When Al5Mo (No. 182) (r²SCAN geometry) is calculated with r2SCAN + Boltzmann transport with a constant mean free path (remark: this method missed its lab check), the single-band carrier concentration at 295 K from the absolute value of the mean RH is 2.01 ×10²² cm⁻³ and the ratio of Hall mobility to mean free path (in nm) at 295 K is 1.22 cm²/Vs.
When Ni7Hf3 (No. 2) (crystal structure from r²SCAN, cell edges a, b, c in order of increasing length) is calculated with r2SCAN + SOC + Boltzmann transport with a constant mean free path (remark: the same calculation in r2SCAN missed its lab check), the single-band carrier concentration at 295 K from the absolute value of the mean RH is 3.72 ×10²² cm⁻³ and the ratio of Hall mobility to mean free path (in nm) at 295 K is 0.708 cm²/Vs.
When L12 AlPt3 (r²SCAN geometry) is calculated with HSE06 + Boltzmann transport with a constant mean free path (remark: the same calculation in r2SCAN missed its lab check; the lattice has imaginary phonons at 295 K in one or more functionals), the single-band carrier concentration at 295 K from the absolute value of the mean RH is 3.19 ×10²² cm⁻³ and the ratio of Hall mobility to mean free path (in nm) at 295 K is 1.91 cm²/Vs.
When AlB2-type NbB2 (No. 191) (r²SCAN geometry) is calculated with r2SCAN + Boltzmann transport with a constant mean free path (remark: this method missed its lab check), the single-band carrier concentration at 295 K from the absolute value of the mean RH is 5.18 ×10²² cm⁻³ and the ratio of Hall mobility to mean free path (in nm) at 295 K is 2.00 cm²/Vs.
When Al6Fe (No. 63) (geometry optimized at the r²SCAN level, axis convention b < a < c) is calculated with HSE06 + Boltzmann transport with a constant mean free path (remark: the same calculation in r2SCAN missed its lab check; so anisotropic that a polycrystal's value can lie far from the mean), the single-band carrier concentration at 295 K from the absolute value of the mean RH is 2.73 ×10²² cm⁻³ and the ratio of Hall mobility to mean free path (in nm) at 295 K is 1.05 cm²/Vs.
We ran r2SCAN + Boltzmann transport with a constant mean free path on B2 AlRu (r²SCAN geometry) (remark: this method missed its lab check) and found that its single-band carrier concentration at 295 K from the absolute value of the mean RH is 4.45 ×10²² cm⁻³ and its ratio of Hall mobility to mean free path (in nm) at 295 K is 2.52 cm²/Vs.
When orthorhombic CuSe2 (r2SCAN cell and atomic positions, with b > a > c) is calculated with HSE06 + Boltzmann transport with a constant mean free path (remark: the same calculation in r2SCAN missed its lab check), the single-band carrier concentration at 295 K from the absolute value of the mean RH is 2.88 ×10²² cm⁻³ and the ratio of Hall mobility to mean free path (in nm) at 295 K is 1.60 cm²/Vs.
When Au2Lu5Te2 (No. 64) (relaxed using the r2SCAN functional, b the shortest axis and a the longest) is calculated with r2SCAN + Boltzmann transport with a constant mean free path (remark: this method missed its lab check; without dispersion, so weakly bound layers or chains may lie too far apart; so anisotropic that a polycrystal's value can lie far from the mean), the single-band carrier concentration at 295 K from the absolute value of the mean RH is 2.28 ×10²² cm⁻³ and the ratio of Hall mobility to mean free path (in nm) at 295 K is 0.763 cm²/Vs.
We ran HSE06 + Boltzmann transport with a constant mean free path on ZnRhLa (No. 62) (geometry optimized at the r²SCAN level, axis convention b < a < c) (remark: the same calculation in r2SCAN missed its lab check; so anisotropic that a polycrystal's value can lie far from the mean) and found that its single-band carrier concentration at 295 K from the absolute value of the mean RH is 1.43 ×10²² cm⁻³ and its ratio of Hall mobility to mean free path (in nm) at 295 K is 1.82 cm²/Vs.
We ran r2SCAN + SOC + Boltzmann transport with a constant mean free path on AlNiLu (No. 189) (r²SCAN geometry) (remark: the same calculation in r2SCAN missed its lab check; so anisotropic that a polycrystal's value can lie far from the mean) and found that its single-band carrier concentration at 295 K from the absolute value of the mean RH is 7.51 ×10²² cm⁻³ and its ratio of Hall mobility to mean free path (in nm) at 295 K is 0.683 cm²/Vs.
When Ru2CaGe2 (No. 139) (r²SCAN geometry) is calculated with r2SCAN + Boltzmann transport with a constant mean free path (remark: this method missed its lab check; so anisotropic that a polycrystal's value can lie far from the mean), the single-band carrier concentration at 295 K from the absolute value of the mean RH is 0.806 ×10²² cm⁻³ and the ratio of Hall mobility to mean free path (in nm) at 295 K is 3.27 cm²/Vs.
We ran PBEsol + Boltzmann transport with a constant mean free path on Ni5Sc9Ge8 (No. 71) (crystal structure from r²SCAN, cell edges a, b, c in order of increasing length) (remark: the same calculation in r2SCAN missed its lab check; may not be converged; so anisotropic that a polycrystal's value can lie far from the mean) and found that its single-band carrier concentration at 295 K from the absolute value of the mean RH is 2.37 ×10²² cm⁻³ and its ratio of Hall mobility to mean free path (in nm) at 295 K is 1.01 cm²/Vs.
When θ-Ni2Si (No. 194) (r²SCAN geometry) is calculated with PBEsol + Boltzmann transport with a constant mean free path (remark: the same calculation in r2SCAN missed its lab check; the lattice has imaginary phonons at 295 K in one or more functionals), the single-band carrier concentration at 295 K from the absolute value of the mean RH is 9.76 ×10²² cm⁻³ and the ratio of Hall mobility to mean free path (in nm) at 295 K is 0.794 cm²/Vs.
When PtNbGe (No. 62) (geometry optimized at the r²SCAN level, axis convention b < a < c) is calculated with r2SCAN + Boltzmann transport with a constant mean free path (remark: this method missed its lab check), the single-band carrier concentration at 295 K from the absolute value of the mean RH is 1.58 ×10²² cm⁻³ and the ratio of Hall mobility to mean free path (in nm) at 295 K is 1.94 cm²/Vs.
When K (No. 63) (crystal structure from r²SCAN, cell edges a, b, c in order of increasing length) is calculated with HSE06 + Boltzmann transport with a constant mean free path (remark: the same calculation in r2SCAN missed its lab check; in the main functional it relaxed into a higher symmetry), the single-band carrier concentration at 295 K from the absolute value of the mean RH is 1.29 ×10²² cm⁻³ and the ratio of Hall mobility to mean free path (in nm) at 295 K is 2.10 cm²/Vs.
When PbCa3 (No. 221) (r²SCAN geometry) is calculated with r2SCAN + SOC + Boltzmann transport with a constant mean free path (remark: the same calculation in r2SCAN missed its lab check; its Fermi surface is small, so slight doping could change this greatly; it has a gap, or nearly one, in some functional, so may be no metal; the lattice has imaginary phonons at 295 K in one or more functionals), the single-band carrier concentration at 295 K from the absolute value of the mean RH is 0.410 ×10²² cm⁻³ and the ratio of Hall mobility to mean free path (in nm) at 295 K is 0.868 cm²/Vs.
We ran r2SCAN + SOC + Boltzmann transport with a constant mean free path on Tl3Lu5 (No. 193) (r²SCAN geometry) (remark: the same calculation in r2SCAN missed its lab check; the mean Hall coefficient's sign depends on the scattering that is assumed) and found that its single-band carrier concentration at 295 K from the absolute value of the mean RH is 1.44 ×10²² cm⁻³ and its ratio of Hall mobility to mean free path (in nm) at 295 K is 1.24 cm²/Vs.
When NaTl-type LiCd (Fd-3m) (r2SCAN structure) is calculated with r2SCAN + SOC + Boltzmann transport with a constant mean free path (remark: the same calculation in r2SCAN missed its lab check), the single-band carrier concentration at 295 K from the absolute value of the mean RH is 9.32 ×10²² cm⁻³ and the ratio of Hall mobility to mean free path (in nm) at 295 K is 0.658 cm²/Vs.
We ran r2SCAN + Boltzmann transport with a constant mean free path on Ti3O (P312) (r2SCAN structure) (remark: this method missed its lab check; the bands' parts of the mean Hall coefficient nearly cancel, so unequal scattering could change even its sign) and found that its single-band carrier concentration at 295 K from the absolute value of the mean RH is 1.95 ×10²² cm⁻³ and its ratio of Hall mobility to mean free path (in nm) at 295 K is 0.900 cm²/Vs.
When Ca5Pb3 (P63/mcm) (r2SCAN structure) is calculated with r2SCAN + Boltzmann transport with a constant mean free path (remark: this method missed its lab check; so anisotropic that a polycrystal's value can lie far from the mean), the single-band carrier concentration at 295 K from the absolute value of the mean RH is 0.515 ×10²² cm⁻³ and the ratio of Hall mobility to mean free path (in nm) at 295 K is 3.46 cm²/Vs.
When RhHfSi (No. 62) (geometry optimized at the r²SCAN level, axis convention b < a < c) is calculated with PBEsol + Boltzmann transport with a constant mean free path (remark: the same calculation in r2SCAN missed its lab check), the single-band carrier concentration at 295 K from the absolute value of the mean RH is 7.67 ×10²² cm⁻³ and the ratio of Hall mobility to mean free path (in nm) at 295 K is 0.497 cm²/Vs.
When SnTi2C MAX phase (r²SCAN geometry) is calculated with LAK + Boltzmann transport with a constant mean free path (remark: the same calculation in r2SCAN missed its lab check; so anisotropic that a polycrystal's value can lie far from the mean), the single-band carrier concentration at 295 K from the absolute value of the mean RH is 4.59 ×10²² cm⁻³ and the ratio of Hall mobility to mean free path (in nm) at 295 K is 1.05 cm²/Vs.
When CsCl-type PdLi (r²SCAN geometry) is calculated with r2SCAN + Boltzmann transport with a constant mean free path (remark: this method missed its lab check), the single-band carrier concentration at 295 K from the absolute value of the mean RH is 6.98 ×10²² cm⁻³ and the ratio of Hall mobility to mean free path (in nm) at 295 K is 0.867 cm²/Vs.
We ran r2SCAN + Boltzmann transport with a constant mean free path on SnNiLu (No. 62) (geometry optimized at the r²SCAN level, axis convention b < a < c) (remark: this method missed its lab check) and found that its single-band carrier concentration at 295 K from the absolute value of the mean RH is 2.71 ×10²² cm⁻³ and its ratio of Hall mobility to mean free path (in nm) at 295 K is 1.35 cm²/Vs.
When La2CCl (No. 166) (r²SCAN geometry) is calculated with r2SCAN + Boltzmann transport with a constant mean free path (remark: this method missed its lab check; so anisotropic that a polycrystal's value can lie far from the mean), the single-band carrier concentration at 295 K from the absolute value of the mean RH is 1.75 ×10²² cm⁻³ and the ratio of Hall mobility to mean free path (in nm) at 295 K is 1.65 cm²/Vs.
When Sr3Li4Sb4 (No. 71) (crystal structure from r²SCAN, cell edges a, b, c in order of increasing length) is calculated with r2SCAN + SOC + Boltzmann transport with a constant mean free path (remark: the same calculation in r2SCAN missed its lab check; without dispersion, so weakly bound layers or chains may lie too far apart; so anisotropic that a polycrystal's value can lie far from the mean), the single-band carrier concentration at 295 K from the absolute value of the mean RH is 0.0542 ×10²² cm⁻³ and the ratio of Hall mobility to mean free path (in nm) at 295 K is 8.39 cm²/Vs.
We ran r2SCAN + Boltzmann transport with a constant mean free path on rock-salt TaN (r²SCAN geometry) (remark: this method missed its lab check; the lattice has imaginary phonons at 295 K in one or more functionals) and found that its single-band carrier concentration at 295 K from the absolute value of the mean RH is 13.7 ×10²² cm⁻³ and its ratio of Hall mobility to mean free path (in nm) at 295 K is 0.986 cm²/Vs.
We ran r2SCAN + Boltzmann transport with a constant mean free path on ScCo2Si2 (I4/mmm) (r2SCAN structure) (remark: this method missed its lab check) and found that its single-band carrier concentration at 295 K from the absolute value of the mean RH is 2.63 ×10²² cm⁻³ and its ratio of Hall mobility to mean free path (in nm) at 295 K is 1.64 cm²/Vs.
When SrCu (P63/mmc) (r2SCAN structure) is calculated with LAK + Boltzmann transport with a constant mean free path (remark: the same calculation in r2SCAN missed its lab check; without dispersion, so weakly bound layers or chains may lie too far apart), the single-band carrier concentration at 295 K from the absolute value of the mean RH is 3.77 ×10²² cm⁻³ and the ratio of Hall mobility to mean free path (in nm) at 295 K is 0.834 cm²/Vs.
When antiperovskite InSc3N (r²SCAN geometry) is calculated with r2SCAN + Boltzmann transport with a constant mean free path (remark: this method missed its lab check), the single-band carrier concentration at 295 K from the absolute value of the mean RH is 1.58 ×10²² cm⁻³ and the ratio of Hall mobility to mean free path (in nm) at 295 K is 1.99 cm²/Vs.
When Nb (r²SCAN geometry) is calculated with r2SCAN + SOC + Boltzmann transport with a constant mean free path (remark: the same calculation in r2SCAN missed its lab check), the single-band carrier concentration at 295 K from the absolute value of the mean RH is 6.57 ×10²² cm⁻³ and the ratio of Hall mobility to mean free path (in nm) at 295 K is 2.39 cm²/Vs.
We ran PBEsol + Boltzmann transport with a constant mean free path on Zn4La (No. 63) (r2SCAN cell and atomic positions, with b > a > c) (remark: the same calculation in r2SCAN missed its lab check) and found that its single-band carrier concentration at 295 K from the absolute value of the mean RH is 5.66 ×10²² cm⁻³ and its ratio of Hall mobility to mean free path (in nm) at 295 K is 0.676 cm²/Vs.